DFT results

We ran r²SCAN+rVV10//rev-vdW-DF2 on CH₃OH* dissociation to CH₂OH* and H* on Ir(211) with 1.6 preadsorbed methylcyclopentadienyl groups per nm² (surface cell area 1.82 nm²) (remark: the same calculation in rev-vdW-DF2 missed its lab check on clean surfaces' barriers; any barrier to entering the layer is left out) and found that its apparent activation energy relative to the gas-phase reactant is -0.46 eV. When the dissociation of adsorbed AlH(CH₃)₂ into adsorbed Al(CH₃)₂ and H on Al/Ni-terminated NiAl(110) with 7.5 preadsorbed Cl atoms per nm² (surface cell area 0.94 nm²) is calculated with optB88-vdW//rev-vdW-DF2 (remark: the same calculation in rev-vdW-DF2 missed its lab check on clean surfaces' barriers; the saddle has no imaginary mode on a rigid slab; the saddle is mainly another motion than the bond's breaking), the apparent activation energy relative to the gas-phase reactant is -1.53 eV and the difference in gas-referenced transition-state energy between the covered and clean surfaces (covered − clean) is 0.11 eV.